| Formula | Symmetry | System | Method | Remark | Result |
|---|---|---|---|---|---|
| Ba4Se3SI4 | C2 | - | GGA-PBEsol | doubtful | mean electron mass 0.57 m_e |
| NiTaSi | P6̄2m | in the unit cell of ZrNiSi | GGA-PBEsol | doubtful | phonon-limited resistivity at 300 K 212.1 μΩ cm |
| CaAgGa3 | I-4m2 | - | PET-OMat-S (machine-learned potential) | - | lowest optical phonon at the zone centre (negative if imaginary) 57.94 cm⁻¹ |
| BiYK₂Se₃S | Pm | - | HSE | - | hole mass (harmonic mean over directions) 0.980 m_e; energy of mixing from K2YBiS4 and K2YBiSe4 in the P2/m structure 1.126 meV/atom |
| VZr₂HfN₄ | P6̄m2 | - | r2SCAN+SOC | - | volume 11.1 Å³/atom |
| Sn₄AuNi | P4/mmm | - | r²SCAN | - | volume 22.7 Å³/atom |
| ordered AlP₀.₇₅As₀.₂₅ | R3m | (0001) in-plane biaxial strain of -1.5%, no out-of-plane cell relaxation | GFN1-xTB (tight binding) | - | energy relative to the unstrained cell 5.357 meV/atom; mean in-plane stress, positive in tension -2.767 GPa |
| Ba3HfSn2O9 | P-3m1 | - | r²SCAN | - | lowest optical phonon at the zone centre (negative if imaginary) 98.87 cm⁻¹; mean lattice thermal conductivity at 300 K 7.659 W/(m K); lattice thermal conductivity across the c axis at 300 K 7.753 W/(m K); lattice thermal conductivity along the c axis at 300 K 7.472 W/(m K); mean lattice thermal conductivity at 300 K with a single isotope of each element 7.710 W/(m K) |
| ordered Mg₀.₅Hg₀.₅Se | I4̄2d | - | BEEF-vdW | - | volume 29.4 Å³/atom |
| CaIn2Se4 | I422 | - | GGA-PBEsol | - | lowest optical phonon at the zone centre (negative if imaginary) 33.97 cm⁻¹; mean electronic relative permittivity 8.183; long-wavelength refractive index (mean over directions) 2.861; birefringence (extraordinary less ordinary index) 0.473 |
| GaCd₂Ag | R3m | - | optB88-vdW | - | density of states within about 0.2 eV of the Fermi level 0.315 states/eV per atom; mean Fermi velocity 9.481 10⁵ m/s |
| Fe3GeAl2 | P4/mmm | - | PBEsol+DMFT | - | largest lasting moment of a d shell in the paramagnet 0.499 μB; largest instantaneous moment of a d shell 1.686 μB; mass enhancement of the quasiparticles 1.555 |
| Zr2TiRh | P4/mmm | - | PET-OMat-S (machine-learned potential) | without LO-TO splitting | top optical phonon 229 cm-1 |
| MoTiV₂S₈ | Pmm2 | - | rVV10 | - | bulk modulus 52 GPa |
| Sn₂Ge₄SiC | Fmm2 | uniaxial strain ∥ [001]: +1.6% | GGA-PBEsol | - | density of states within about 0.2 eV of the Fermi level 0.059 states/eV per atom; energy relative to the unstrained cell 1.538 meV/atom; uniaxial stress, positive in tension 1.422 GPa |
| CuRuHfMg | F4̄3m | - | rSCAN | - | volume 15.9 Å³/atom |